Simulation summary

[r²SCAN+U] Li4Zn(AsO4)2 (space group P21/c): calculated band gap = 4.42 eV
[Boltzmann equation in r²SCAN+U] triclinic CuWO4 (space group P-1): share of the lattice thermal conductivity that is tunnelling between modes at 300 K by the Boltzmann equation in r2SCAN+U = 4.67 %, mean width of the phonons, as a share of their frequency, at 300 K by the Boltzmann equation in r2SCAN+U = 1.73 %